Calculated properties

Calculations on cubic perovskite lanthanum gallium oxide with HSE06 hybrid DFT yield a calculated min. direct gap of 5.019 eV. In the lab, LaGaO3 (orthorhombic perovskite, Pnma) shows a band gap of 4.4 eV.

With HSE06 hybrid DFT, we obtain for Ti4Ge3O [Cmmm] an average DOS within approximately ±0.2 eV of the Fermi level of 0.462 states/eV per atom.

With DFT (PBEsol), we obtain for TiCoCu [I4mm] (at 2.5 GPa) a cell volume per atom of 12 Å³/atom.

With WC, we obtain for ordered ScZn2.5Hg0.5 [Amm2, No. 38] an average DOS within approximately ±0.2 eV of the Fermi level of 0.494 states/eV per atom.

With WC, we obtain for Au7Ag2In2 [C2/m, No. 12] (+1% uniaxial strain along [001]) a calculated E_gap of 0.0 eV.

Calculations on BaY2Se3 [P-3m1, No. 164] (P3m1 order with 33% unlike pairs) with DFT-LDA yield an average DOS within approximately ±0.4 eV of the Fermi level of 0.436 states/eV per atom.

With r2SCAN meta-GGA, we obtain for MoBr4 [C2/m] (+1.6% uniaxial strain along [001]) a magnetic moment of 0.2 Bohr magnetons per atom.

Calculations on C8H10N2O6 [P1, No. 1] (at 1.5 GPa) with GW (G0W0 from HSE06) yield a calculated E_gap of 6.3 eV.

With DFT (PBEsol), we obtain for K2PdSe2 [Cmc2_1, No. 36] a median optical transition energy of 3.548 eV.

With r2SCAN meta-GGA, we obtain for güggenite (MgCu2O3) (-1% uniaxial strain along [100]) a strain energy of 0.984 meV per atom and a stress along the uniaxial loading direction (positive for tension) of -3.025 GPa.

With EAM (force field), we obtain for Co3Cu [P63/mmc] a cell volume per atom of 11 Å³/atom.

Calculations on Fe2CoMn3 [P2/m] (at 8 GPa) with HSE06 hybrid DFT yield a magnetic moment of 0.0 Bohr magnetons per atom.